Computed values

- C12H16CdN2S8 (C2/m, no. 12): r2SCAN+D3(BJ) unit cell dimension a 16.66 Å, lattice parameter b 7.869 Å, unit cell dimension c 9.342 Å, crystal density 1.750 g/cm³, mean nearest-neighbour (NN) spacing 1.313 Å, angle β between the conventional lattice vectors a and c 120.3 degrees
- InSnO4 (I-4m2, no. 119), under biaxial strain of -2.4% in the (110) plane: r2SCAN volume 14.2 A^3/atom